First-principles data

1. LiSbHf$_2$O$_6$ (space group I-42m, #121), 4 GPa: GGA-PBEsol orientationally averaged effective hole mass (harmonic average) 1.248 mₑ
2. InGa$_2$P$_3$ (space group R3, #146): mBJ orientationally averaged effective hole mass (harmonic average) 0.343 mₑ
3. cubic lanthanum aluminate, +2.4% (111) biaxial strain, out-of-plane dimension fixed: GGA-PBEsol orientationally averaged effective hole mass (harmonic average) 0.904 mₑ, energy difference ΔE with respect to the unstrained lattice 18.28 meV atom⁻¹, avg. in-plane stress (+ = tension) 11.15 GPa
4. Pb2O3 (space group Cmcm), +1% uniaxial strain along [100]: GGA-PBEsol (remark: doubtful) orientationally averaged effective hole mass (harmonic average) 1.232 mₑ
5. Ga5AlN6 (space group Cm), -3.6% uniaxial strain along [010], other dimensions held: GGA-PBE orientationally averaged effective hole mass (harmonic average) 0.491 mₑ, energy difference ΔE with respect to the unstrained lattice 16.66 meV atom⁻¹, axial stress under uniaxial loading (tensile positive) -12.97 GPa
6. Ca$_2$ScVO$_6$ (space group I4/m, #87), biaxially strained by +2% in the (001) plane: LDA orientationally averaged effective hole mass (harmonic average) 2.250 mₑ, energy difference ΔE with respect to the unstrained lattice 8.167 meV atom⁻¹, avg. in-plane stress (+ = tension) 5.824 GPa
7. Cu$_2$AlGaSe$_4$ (space group P-3m1, #164): GGA-PBE orientationally averaged effective hole mass (harmonic average) 0.551 mₑ, Voigt–Reuss–Hill shear modulus 15.71 GPa, Young's modulus (Voigt–Reuss–Hill average) 43.04 GPa, single-crystal elastic constant C11 72.76 GPa, single-crystal elastic constant C12 30.14 GPa
8. CdHg5Se6 (space group P1): r²SCAN orientationally averaged effective hole mass (harmonic average) 1.319 mₑ
9. ordered Ga$_{0.25}$Al$_{0.75}$N (space group P-43m, #215): WC orientationally averaged effective hole mass (harmonic average) 0.950 mₑ
10. ordered Sn$_{0.25}$Si$_{0.75}$O$_2$ (space group P2/m, #10), biaxially strained by -0.8% in the (001) plane: GGA-PBEsol orientationally averaged effective hole mass (harmonic average) 1.368 mₑ, energy difference ΔE with respect to the unstrained lattice 1.651 meV atom⁻¹, avg. in-plane stress (+ = tension) -3.417 GPa
11. ordered W$_{0.75}$Mo$_{0.25}$O$_3$ (space group Pmm2, #25), +1.5% uniaxial deformation along [001]: GGA-PBEsol (remark: doubtful) orientationally averaged effective hole mass (harmonic average) 1.630 mₑ
12. smithsonite (zinc carbonate) (space group R-3c, #167), biaxially strained by +2.25% in the (0001) plane: GGA-PBEsol orientationally averaged effective hole mass (harmonic average) 1.671 mₑ, energy difference ΔE with respect to the unstrained lattice 7.883 meV atom⁻¹, avg. in-plane stress (+ = tension) 6.167 GPa
13. Al4P3As (space group Cm): GGA-PBEsol orientationally averaged effective hole mass (harmonic average) 0.316 mₑ
14. PbMgS$_2$ (space group P3m1, #156): GGA-PBEsol orientationally averaged effective hole mass (harmonic average) 0.628 mₑ
15. LaBiAl$_2$O$_6$ (space group R32, #155): GGA-PBEsol orientationally averaged effective hole mass (harmonic average) 1.638 mₑ
16. NiPSe$_3$ (nickel phosphorus triselenide) (space group R3, #146), biaxially strained by +1.5% in the (0001) plane: r2SCAN+rVV10 orientationally averaged effective hole mass (harmonic average) 1.250 mₑ, maximum site-projected spin moment 1.305 Bohr magnetons, energy difference ΔE with respect to the unstrained lattice 4.538 meV atom⁻¹, avg. in-plane stress (+ = tension) 2.282 GPa
17. ordered W$_{0.5}$Mo$_{0.5}$O$_3$ (space group P4/n, #85), +1% uniaxial deformation along [100]: GGA-PBEsol (remark: doubtful) orientationally averaged effective hole mass (harmonic average) 6.830 mₑ
18. NaInGeS$_4$ (space group P6$_3$, #173), 8 GPa: GLLB-SC (remark: doubtful) orientationally averaged effective hole mass (harmonic average) 1.341 mₑ
19. SiO2 (space group Pccn): GGA-PBEsol (remark: doubtful) orientationally averaged effective hole mass (harmonic average) 2.295 mₑ
20. YAl$_3$O$_6$ (space group Cm, #8), at the lattice parameters of ScAl$_3$O$_6$: GGA-PBE (remark: doubtful) orientationally averaged effective hole mass (harmonic average) 1.299 mₑ
21. Li$_4$GeCO$_6$ (space group C2, #5), 8 GPa: GGA-PBEsol orientationally averaged effective hole mass (harmonic average) 1.715 mₑ
22. CsNaTa2O6 (space group P4/mmm): GGA-PBE (remark: doubtful) orientationally averaged effective hole mass (harmonic average) 2.829 mₑ
23. Cs2SnCdI6 (space group P4/m): GGA-PBE orientationally averaged effective hole mass (harmonic average) 0.312 mₑ
24. InVO$_4$ (indium vanadate) (space group Cmmm, #65): GGA-PBE orientationally averaged effective hole mass (harmonic average) 2.066 mₑ